{"compound": "methylated a-SiO2 (SiOCH model) with 2.8 Si-CH3 and 1.4 OH per nm²", "system": "reaction OH* + imidazole → N2C3H3* + H2O, 1.45 nm² surface unit cell, gas-phase pressure of 10 Pa", "method": "transition-state theory on HSE06-D3(BJ)//r²SCAN+rVV10", "remark": "not checked against measurements; one patch of a glass that a learned potential made; the slab may have a lower form", "Arrhenius activation energy of the gaseous product's desorption step, 250 °C [eV]": 0.39, "base-10 logarithm of the product desorption rate constant in s⁻¹ at 250 °C": 11.3}